DFT results

Q: What does transition-state theory on HSE06-D3(BJ)//r²SCAN+rVV10 give for the reaction Ru(chd)(CO)2* + H2 → Ru(chd)(CO)(H2)* + CO (with the co-reactant's H-H bond parted) on amorphous SiO2 with 4.1 OH per nm², carrying the product of Ru(chd)(CO)3 → Ru(chd)(CO)2* + CO (1.45 nm² cell, gas at 10 Pa) (remark: not checked against measurements; a higher saddle may lie on the way; one patch of a glass that a learned potential made; the precursor's own reaction is doubtful; the slab has a lower form)?
A: The log10 k$_{fwd}$ (k$_{fwd}$ in s⁻¹, adsorbed reactant) at 250 °C is -2.7.

Task: estimate the transition-state theory on HSE06-D3(BJ)//r²SCAN+rVV10 result for the reaction N-[C3H7Cl2Si]* + MoO2Cl2 → N-MoOCl2(O[C3H7Cl2Si])* at a full inhibitor layer of trichloro(propyl)silane (bound by Si(nPr)Cl3 + H* → SiC3H7Cl2* + HCl; 2.6 per nm²) on amorphous Si$_3$N$_4$, surface groups: 4.3 NH$_2$/nm² + 4.3 NH/nm² (1.16 nm² periodic slab, gas held at 10 Pa) (remark: not checked against measurements; its edge-sharing tetrahedra may be unusually reactive; one patch of a glass that a learned potential made; the slab has a lower form; the top may be a constrained point on the way into the layer; with estimated vibrations).
Answer: log10 k$_{fwd}$ (k$_{fwd}$ in s⁻¹, adsorbed reactant) at 400 °C -6.2

Task: estimate the transition-state theory on optB88-vdW//r²SCAN+rVV10 result for the reaction MoO2Cl2 → MoOCl2* + O* at a full inhibitor layer of bis(dimethylamino)dimethylsilane (bound by SiMe2(NMe2)2 → SiC6H17N2* + ½ H2; 1.9 per nm²) on bare Ru(0001) slab (1.57 nm² periodic slab, gas held at 10 Pa) (remark: not checked against measurements; from a constrained structure, not a true saddle; the adsorbed precursor is ionized, so this holds only at about one per cell; the inhibitors move aside, over an unknown barrier; the rate leaves out the wait in a deeper state, so may be far too fast; the top may be a constrained point on the way into the layer; with estimated vibrations).
Answer: log10 k$_{fwd}$ (k$_{fwd}$ in s⁻¹, adsorbed reactant) at 400 °C 10.1

Q: What does transition-state theory on rev-vdW-DF2//r²SCAN+rVV10 give for the reaction [C6H13S]* + HfCp(NMe2)3 → NMe2* + [C6H13S]Hf(C5H5)(NMe2)2 (HfCp(NMe2)3 = (cyclopentadienyl)tris(dimethylamido)hafnium) at a full inhibitor layer of hexanethiol (bound by HexSH → C6H13S* + ½ H2; 6.1 per nm²) on bare W(110) (1.48 nm² cell, gas at 10 Pa) (remark: not checked against measurements; from a constrained structure, not a true saddle; with estimated vibrations)?
A: The log10 k$_{fwd}$ (k$_{fwd}$ in s⁻¹, adsorbed reactant) at 250 °C is -131.3.

Q: What does transition-state theory on rev-vdW-DF2//r²SCAN+rVV10 give for the reaction Mo(CO)6 → Mo(CO)5* + CO* at a full inhibitor layer of ethanethiol (bound by EtSH → C2H5S* + ½ H2; 5.9 per nm²), less one molecule per cell, on bare Mo(110) (1.54 nm² cell, gas at 10 Pa) (remark: not checked against measurements; from a constrained structure, not a true saddle; the inhibitors move aside, over an unknown barrier; the top may be a constrained point on the way into the layer; with estimated vibrations)?
A: The log10 k$_{fwd}$ (k$_{fwd}$ in s⁻¹, adsorbed reactant) at 250 °C is -1.6.

Task: estimate the transition-state theory on optB88-vdW//r²SCAN+rVV10 result for the reaction O-H* + HfCp(OMe)3 → O-Hf(OMe)3* + CpH (HfCp(OMe)3 = (cyclopentadienyl)trimethoxohafnium) on OH-terminated amorphous HfO$_2$ (6.7 OH nm⁻²) (1.19 nm² periodic slab, gas held at 10 Pa) (remark: r2SCAN+rVV10 missed its lab check on sticking probabilities; one patch of a glass that a learned potential made; with estimated vibrations).
Answer: log10 k$_{fwd}$ (k$_{fwd}$ in s⁻¹, adsorbed reactant) at 250 °C 4.7

Task: estimate the transition-state theory on rev-vdW-DF2//r²SCAN+rVV10 result for the reaction Hthd → C11H19O2* + H* (by C-H scission, with the H going to the surface's N; Hthd = 2,2,6,6-tetramethyl-3,5-heptanedione (enol)) on bare TiN(100) (1.78 nm² cell, gas at 10 Pa) (remark: this method missed its lab check on sticking probabilities; with estimated vibrations).
Answer: log10 k$_{fwd}$ (k$_{fwd}$ in s⁻¹, adsorbed reactant) at 250 °C -3.6

Q: What does transition-state theory on optB88-vdW//r²SCAN+rVV10 give for the reaction triazole → C2H2N3* + H* (by N-H scission; triazole = 1,2,4-triazole) on amorphous Al2O3 with 7.2 OH per nm² (1.11 nm² cell, gas at 10 Pa) (remark: r2SCAN+rVV10 missed its lab check on sticking probabilities; includes a surface proton's move; one patch of a glass that a learned potential made; other bonds change too; the slab has a lower form; with estimated vibrations)?
A: The log10 k$_{fwd}$ (k$_{fwd}$ in s⁻¹, adsorbed reactant) at 250 °C is 4.2.

Task: estimate the transition-state theory on HSE06-D3(BJ)//r²SCAN+rVV10 result for the reaction Hf(NO3)4 → Hf(NO3)3* + NO3* (with one of the surface's OH pulled off it and onto the Hf) on OH-terminated amorphous Ta$_2$O$_5$ (4.7 OH nm⁻²) (1.27 nm² periodic slab, gas held at 10 Pa) (remark: r2SCAN+rVV10 missed its lab check on sticking probabilities; one patch of a glass that a learned potential made; the slab has a lower form; with estimated vibrations).
Answer: log10 k$_{fwd}$ (k$_{fwd}$ in s⁻¹, adsorbed reactant) at 250 °C 0.1

Q: What does transition-state theory on optB88-vdW//r²SCAN+rVV10 give for the reaction Hf(NMe2)4 → Hf(NMe2)3* + NMe2* (Hf(NMe2)4 = tetrakis(dimethylamido)hafnium) at a full inhibitor layer of 1,3-dimethylimidazol-2-ylidene (bound by IMe → C5H7N2* + ½ H2; 3.4 per nm²) on bare Cu(111) slab (1.48 nm² periodic slab, gas held at 10 Pa) (remark: not checked against measurements; from a constrained structure, not a true saddle; the inhibitors move aside, over an unknown barrier; with estimated vibrations)?
A: The log10 k$_{fwd}$ (k$_{fwd}$ in s⁻¹, adsorbed reactant) at 250 °C is -27.3.